Within DFT (PBEsol), CoNiCuIn (Pmmm, orthorhombic) is found to have a magnetization M of 0.23 μB per atom.

CaRuO4 (I41/a) (+0.5% biaxial strain in the (001) plane) was studied in PBEsol+SOC, where its magnetization M equals 0.00 μB per atom.